First-principles data

Li2ZrP2 [P-3m1, #164] was studied in hybrid DFT (HSE06), where its elastic constant C44 equals 54.47 GPa, its Poisson's ratio (Hill average) equals 0.194, its longitudinal speed of sound in a polycrystal equals 6.612 km/s, its transverse speed of sound in a polycrystal equals 4.074 km/s and its elastic Debye temperature equals 521.8 K. Within PET-OMAD-S (machine-learned potential), K2CdSiSe4 [I-42m, #121] is found to have an elastic constant C44 of 7.83 GPa, a Poisson's ratio (Hill average) of 0.283, a longitudinal speed of sound in a polycrystal of 3.063 km/s, a transverse speed of sound in a polycrystal of 1.684 km/s and an elastic Debye temperature of 187.8 K. Within SevenNet-0 (machine-learned potential), YRhInGa4 [P4/mmm] is found to have an elastic constant C44 of 16.25 GPa, a Poisson's ratio (Hill average) of 0.391, a longitudinal speed of sound in a polycrystal of 3.813 km/s, a transverse speed of sound in a polycrystal of 1.611 km/s and an elastic Debye temperature of 201.9 K. Within hybrid DFT (HSE06), IrRhCdIn [F-43m, #216] is found to have an elastic constant C44 of 105.4 GPa, a Poisson's ratio (Hill average) of 0.311, a longitudinal speed of sound in a polycrystal of 4.607 km/s, a transverse speed of sound in a polycrystal of 2.415 km/s and an elastic Debye temperature of 316.8 K.